TiW(100) (Fd-3m) [bcc (100)] on a BaSnO₃(100) (Pm-3m) substrate was studied in r²SCAN+rVV10, where its minimum atom–atom distance between film and substrate equals 1.84 Å and its interface dipole Δ equals 0.474 eV.

Ti₃Al(10-10) (P6₃/mmc) on a CaO(100) (Fm-3m) substrate was studied in r²SCAN+rVV10, where its minimum atom–atom distance between film and substrate equals 1.96 Å and its interface dipole Δ equals 2.59 eV.

the Rh/In₂AsP(110) metal-semiconductor junction was studied in r2SCAN, where its interfacial energy equals -0.547 J/m^2.

Within LDA, orthorhombic ZrNi₃Be₂ intermetallic in Cmmm, No. 65 is found to have a shear elastic modulus of 78 GPa and a modulus of elasticity of 206 GPa.

the InP₀.₅₆₂₅As₀.₄₃₇₅–Al₀.₆₂₅In₀.₃₇₅As heterointerface, pseudomorphic on InP(001) was studied in HSE06 + spin-orbit coupling, where its conduction band offset (Al0.625In0.375As relative to InP0.5625As0.4375) equals 0.607 eV, its valence band offset (InP0.5625As0.4375 relative to Al0.625In0.375As) equals 0.107 eV, its calculated bandgap of InP0.5625As0.4375 equals 0.896 eV and its calculated bandgap of Al0.625In0.375As equals 1.61 eV.

rhombohedral HfAl intermetallic in R-3m, No. 166 was studied in r2SCAN, where its volume per atom equals 18.5 A^3/atom.

monoclinic AlScYLaO₆ in Pc, No. 7 was studied in r2SCAN, where its E_form equals -3.70 eV/atom.

Within r²SCAN+rVV10 with HSE06 band edges, P-3m1 PdTe2(0001) on R-3c GaF3(01-12) (remark: this method failed a lab check: a barrier's change between two metals on one substrate) is found to have a Schottky barrier Φ_n of 0.289 eV and a Schottky barrier Φ_p of 7.47 eV.

Within r2SCAN, a (010) slab of orthorhombic Pd₄InSn intermetallic in Pmc2₁, No. 26 is found to have a surface energy per unit area of 1.35 J/m^2.

Mo(100) (Im-3m) on a NaCl(100) (Fm-3m) substrate was studied in r²SCAN+rVV10 (remark: this method failed a lab check: work of separation), where its work of separation W_sep equals 0.532 J/m^2.

Imma Zn2SnO4(010) [spinel (110)] on P21/c As2Se3(010) was studied in r²SCAN+rVV10, where its work of separation W_sep equals 0.672 J/m^2, its minimum atom–atom distance between film and substrate equals 1.83 Å and its interface dipole Δ equals -0.206 eV.

Ti(10-10) (P6₃/mmc) on a PdCoO₂(01-12) (R-3m) substrate was studied in r²SCAN+rVV10, where its work of separation W_sep equals 5.59 J/m^2, its minimum atom–atom distance between film and substrate equals 1.93 Å and its contact potential V_c equals -1.06 eV.

Within r2SCAN, the Cu/ZnS(110) metal-semiconductor junction is found to have an interfacial energy of 1.20 J/m^2.

Nb(110) on YAlO3(001) (orthorhombic perovskite structure) was studied in r²SCAN+rVV10 with HSE06 band edges, where its Schottky barrier Φ_n equals 2.75 eV.

the Si₃Ge(112) (P-4m2) [diamond structure (110)]/ZnSnF₆(01-12) (R-3) interface was studied in r²SCAN+rVV10 with HSE06 band edges, where its valence band offset (Si₃Ge relative to ZnSnF₆) equals 5.34 eV and its conduction band offset (Si₃Ge relative to ZnSnF₆) equals -0.157 eV.

Within r²SCAN+rVV10, Pm-3m CsCl(100) on Cmme Pb2OClF(010) is found to have a work of separation W_sep of 0.862 J/m^2, a minimum atom–atom distance between film and substrate of 3.18 Å and an interface dipole Δ of 0.140 eV.

Within r²SCAN+rVV10 with HSE06 band edges, I41/amd TiO2(112) on Cmc21 Ca3Ti2O7(100) is found to have a valence band offset (TiO₂ relative to Ca₃Ti₂O₇) of 0.591 eV and a conduction band offset (TiO₂ relative to Ca₃Ti₂O₇) of 0.151 eV.

Zn8TeSe2S5 in C2 was studied in r2SCAN, where its r2SCAN high-frequency relative permittivity equals 6.02.

Ti3WO in Pm-3m was studied in r2SCAN, where its E_form equals -1.07 eV/atom.

Within r²SCAN+rVV10 with HSE06 band edges, the WO₃(001) (P4/nmm)/CsS(101) (Immm) interface is found to have a valence band offset (WO₃ relative to CsS) of -1.92 eV and a conduction band offset (WO₃ relative to CsS) of -2.96 eV.

Within r²SCAN+rVV10, BaO(100) (Fm-3m) on a MgO(100) (Fm-3m) substrate is found to have a work of separation W_sep of 0.470 J/m^2, a minimum atom–atom distance between film and substrate of 2.14 Å and an interface dipole Δ of -1.02 eV.

Au on GaP(001) was studied in r2SCAN, where its interfacial energy equals 0.661 J/m^2.

cubic Hf₂NiRu intermetallic in Fm-3m, No. 225 was studied in r2SCAN, where its bulk elastic modulus equals 178 GPa.

CaF₂(111) (Fm-3m) covered by SrSn(010) (Cmcm) was studied in r²SCAN+rVV10 with HSE06 band edges (remark: this method failed a lab check: a barrier's change between two metals on one substrate), where its Schottky barrier Φ_n equals 1.53 eV and its Schottky barrier Φ_p equals 7.96 eV.

SrWO₄(001) (I4₁/a) on a Cu₃VSe₄(110) (P-43m) substrate, fit 2 was studied in r²SCAN+rVV10, where its work of separation W_sep equals 0.475 J/m^2, its minimum atom–atom distance between film and substrate equals 1.92 Å and its interface dipole Δ equals -0.650 eV.

the Al₂O₃(100) (C2/m)/BaZnO₂(01-12) (P3₁21) interface was studied in r²SCAN+rVV10 with HSE06 band edges, where its valence band offset (Al₂O₃ relative to BaZnO₂) equals -1.41 eV and its conduction band offset (Al₂O₃ relative to BaZnO₂) equals 1.25 eV.

the LiF(100) (Fm-3m)/MnSe(100) (Fm-3m) interface was studied in r²SCAN+rVV10 with HSE06 band edges, where its valence band offset (LiF relative to MnSe) equals -5.87 eV and its conduction band offset (LiF relative to MnSe) equals 3.78 eV.

Within a dielectric-dependent hybrid + spin-orbit coupling, the Y0.5La0.5ScO3–Pb0.5Sr0.5HfO3 heterointerface, pseudomorphic on Pb0.5Sr0.5HfO3(001) (remark: this method failed a lab check: barrier for electrons) is found to have a conduction band offset (Pb0.5Sr0.5HfO3 relative to Y0.5La0.5ScO3) of -1.16 eV.

RuO₂(100) (P4₂/mnm) on a HgCdO₂(11-1) (C2/m) substrate was studied in r²SCAN+rVV10 (remark: this method failed a lab check: work of separation), where its work of separation W_sep equals 0.968 J/m^2.

Within r²SCAN+rVV10, HgCdTe₂(001) (P-4m2) [zincblende (100)] on a CdTe(100) (F-43m) substrate is found to have a work of separation W_sep of 0.677 J/m^2, a minimum atom–atom distance between film and substrate of 2.82 Å and an interface dipole Δ of -0.0560 eV.

Within r²SCAN+rVV10, P-3m1 CaI2(0001) on P63/mmc GaSe(0001) is found to have a work of separation W_sep of 0.173 J/m^2, a minimum atom–atom distance between film and substrate of 3.87 Å and an interface dipole Δ of -0.113 eV.

tetragonal lithium protactinium nitride LiPaN₂ in I4₁/amd, No. 141 was studied in HSE06, where its calculated smallest direct gap equals 2.94 eV.